1. Rb2Pd3S4 (Fmmm, No. 69), at T = 600 K: DFT (r2SCAN) lattice thermal conductivity κL in the a direction 1.5 W/m-K, b-direction phonon thermal conductivity kph 1.4 W/m-K, κL along c 0.24 W/m-K